{"formula": "hydroxylated α-cristobalite SiO2(101) with 4.9 single silanols per nm²", "case": "etch step (*NH)3SiF + H(g) → (*NH)2SiF• + *NH2 (H• breaking the Si-N back bond, from the N side; NH in place of three of the site's O neighbours), 1.63 nm² cell", "xc": "rev-vdW-DF2//r2SCAN+rVV10", "remark": "r2SCAN+rVV10 missed its lab check on barriers; semilocal DFT tends to lower or remove radicals' barriers; the saddle covers only part of the step", "barrier height measured from the adsorbed state [eV]": 0.55, "E_TS relative to the separated reactants [eV]": 0.49, "reverse barrier from an intermediate [eV]": 0.50, "overall barrier height, max(E_j − E_i) for state j after state i [eV]": 0.55}
{"formula": "Si(100) 2×1 with both atoms of every dimer bearing one Cl", "case": "etch step (*Si)2(*SiCl)GeCl → the surface without it + GeCl2(g) (GeCl2 leaving, with its neighbour's Cl; Ge in place of the reacting Si atom), 1.18 nm² cell", "xc": "HSE06-D3(BJ)//r2SCAN+rVV10", "remark": "r2SCAN+rVV10 missed its lab check on barriers; a spin crossing wasn't calculated; for the first to leave a perfect terrace; the products lie above the transition state; the saddle covers only part of the step", "energy barrier [eV]": 3.53}